{"formula": "bare rutile GeO2(110)", "case": "ordered monolayer of the carboxylic acid C11H5F17O2 (R-COOH → RCOO* + H*, R = 1H,1H,2H,2H-perfluorodecyl, H* on a surface anion), 2.8 molecules per nm², 1 per cell", "xc": "BEEF-vdW on rev-vdW-DF2 geometries", "remark": "not checked against measurements; sensitive to the slab's thickness", "monolayer formation energy per molecule from the uncoated substrate and the vapor (negative values favorable) [eV]": -2.49}
{"formula": "In at the coincidence interface of Mo(110) with Ta-terminated WC-type TaN(0001)", "case": "one solute atom per 1.05 nm², matched at 15:14 surface cells, rotated by 0.4°, TaN strained by 1.4% and -0.7%", "xc": "r2SCAN", "remark": "this method missed its lab check; an idealized interface, with no sites tried inside the TaN; the host has moments that may be an artifact", "free-surface minus interface segregation energy per solute atom (Rice-Wang, negative = embrittling), with the solute on the TaN fracture surface [eV]": -1.41, "ΔW_sep/A, solute on the TaN fracture surface [J/m^2]": -0.21}
{"formula": "NiAl (nickel monoaluminide)", "sg": "#221", "case": "randomly distributed Cu_Ni substitutional defects, 25.0 per 100 lattice sites, or 50% of the Ni sites", "xc": "r2SCAN on PBEsol geometries", "approx. Ni share of PDOS(E_F) [%]": 62, "approx. Al share of PDOS(E_F) [%]": 14, "approx. Cu share of PDOS(E_F) [%]": 24}
{"formula": "atomic Zn on single-layer graphene (isolated adatom)", "case": "unreacted with the surface", "xc": "r2SCAN+rVV10", "remark": "this method missed its lab check", "−E_ads, relative to the free atom (positive for stable adsorption) [eV]": 0.15}
{"formula": "α-cristobalite SiO2(101) with 4.9 NH2 per nm²", "case": "etch step (*O)3SiF + HCl(g) → (*O)2SiClF + *OH (HCl breaking the Si-O back bond), 1.63 nm² cell", "xc": "RPBE//r2SCAN+rVV10", "remark": "r2SCAN+rVV10 missed its lab check on barriers; a proton is already shared or passed in the adsorbed state; the surface is metastable, as it has a lower form", "E_a (from the adsorbed state) [eV]": 1.78}
{"formula": "bixbyite yttrium oxide", "case": "Sn on the Y site (Sn_Y), charge -2, spin 1/2, on the Y site with 6 O at a mean 2.28 Å, about C3 symmetry", "xc": "DD-PBE0 on HSE06 geometries", "remark": "this charge is never the stable one", "spin population summed over all O atoms [electrons]": 0.37, "spin population summed over all Sn atoms [electrons]": 0.43, "spin population summed over all Y atoms [electrons]": 0.20}
{"formula": "cubic indium oxide", "case": "Os on the In site (Os_In), on the In site with 6 O neighbours at a mean 2.18 Å, net spin 2 μB at charge +3 and 3 μB at charge +2, in a metastable form at charge +3", "xc": "DD-r2SCAN", "remark": "such barriers missed their lab check, and real ones can be far lower", "Marcus barrier height for electron trapping at the defect with charge +3 [eV]": 1.23}
{"formula": "zinc-blende indium phosphide", "sg": "#216", "case": "P-O pair (P_In–O_P), charge +1, C3v symmetry, local vibrational mode: the highest of 7 found about its light atoms, 2-fold degenerate", "xc": "RPBE at r2SCAN's lattice", "remark": "further local modes may be missing", "vibrational wavenumber in the harmonic approximation using a cell with 64 sites and a single k point [cm⁻¹]": 414}